Computed values

DFT (LDA) gives a neutral native H interstitial in orthorhombic Cs4HBr3 in #65 (32-site supercell) (remark: doubtful: the moment doesn't fit the electron count, so bands are partly filled on this k-mesh) a total spin magnetic moment of the cell of 0.785 μB and a highest spin magnetic moment among all atomic sites of 0.009 μB. DFT (LDA) predicts that neutral Li on the Se site (3-fold site) in monoclinic Cs2Li2ThSe4 in #12 (27-site supercell) has a total spin magnetic moment of the cell of 0.959 μB and a highest spin magnetic moment among all atomic sites of 0.189 μB. DFT (r2SCAN) gives Cr on the Be site in zinc-blende beryllium selenide in #216 (1-in-27 replacement) a total spin magnetic moment of the cell of 4.001 μB and a highest spin magnetic moment among all atomic sites of 3.705 μB. hybrid DFT (HSE06) predicts that a neutral Fe-on-Pt antisite (site 3 of 5) in TaFePt14 in P4/mmm (32-atom cell) has a total spin magnetic moment of the cell of 19.08 μB and a highest spin magnetic moment among all atomic sites of 3.841 μB. DFT (LDA) predicts that a neutral vacant As site in orthorhombic InAl3As2Sb2 in #35 (32-site supercell) (remark: doubtful: the moment doesn't fit the electron count, so bands are partly filled on this k-mesh) has a total spin magnetic moment of the cell of 0.552 μB and a highest spin magnetic moment among all atomic sites of 0.028 μB. HSE03 gives Bi on the Te site (site 2 of 4) in orthorhombic Mo3VTe8 in #25 (1-in-16 replacement) (remark: doubtful) a total spin magnetic moment of the cell of 1.55 μB and a highest spin magnetic moment among all atomic sites of 1.750 μB. DFT (PBEsol) gives a neutral native B interstitial in tetragonal magnesium boron nitride (Mg3BN3) in #123 (56-site supercell) a total spin magnetic moment of the cell of 1 μB and a highest spin magnetic moment among all atomic sites of 0.056 μB. PBEsol+SOC predicts that vanadium on the Ti site in rhombohedral TiSe2O6 in #146 (1-in-4 replacement) has a total spin magnetic moment of the cell of 0.999 μB, a highest spin magnetic moment among all atomic sites of 0.917 μB and a largest single-atom μ_orb (magnitude) of 0.212 μB. DFT (PBEsol) gives S on the Br site in rhombohedral CsTlBr2 in #166 (1-in-14 replacement) a total spin magnetic moment of the cell of 1 μB and a highest spin magnetic moment among all atomic sites of 0.426 μB. hybrid DFT (HSE06) predicts that Co on the Al site (site 1 of 2) in trigonal Sc9Al3O2 in #164 (16.7% Co-doped) has a total spin magnetic moment of the cell of 5.764 μB and a highest spin magnetic moment among all atomic sites of 2.097 μB. DFT (PBEsol) gives a neutral H interstitial in monoclinic MnAuO3 in #11 (30-site supercell) (remark: not the ground state; doubtful: it relaxed to a cell whose proportions differ from the given one's by over 8%) a total spin magnetic moment of the cell of 23 μB and a highest spin magnetic moment among all atomic sites of 3.139 μB. TASK gives neutral Fe on the Ta site in cubic TaRuFeAl in #216 (32-site supercell) (remark: doubtful: the moment doesn't fit the electron count, so bands are partly filled on this k-mesh) a total spin magnetic moment of the cell of 6.778 μB and a highest spin magnetic moment among all atomic sites of 3.244 μB. DFT (r2SCAN) predicts that a neutral vacant Cl site in cubic Rb2ReCl6 in #225 (36-site supercell) (remark: not the ground state) has a total spin magnetic moment of the cell of 13 μB and a highest spin magnetic moment among all atomic sites of 2.596 μB. RS-DDH gives a neutral vacant Ga site (site 5 of 8) in triclinic Ga8P7As in #1 (32-site supercell) (remark: doubtful) a total spin magnetic moment of the cell of 0.500 μB and a highest spin magnetic moment among all atomic sites of 0.275 μB. DFT (PBEsol) gives a neutral vacant Ga site (site 5 of 7) in rhombohedral Ga7P3As4 in #160 (42-site supercell) (remark: doubtful) a total spin magnetic moment of the cell of 0.250 μB and a highest spin magnetic moment among all atomic sites of 0.046 μB. r2SCAN+rVV10 predicts that Cr on the Mn site in orthorhombic lithium permanganate (LiMnO4) in #63 (16.7% Cr-doped) has a total spin magnetic moment of the cell of 1 μB and a highest spin magnetic moment among all atomic sites of 0.480 μB.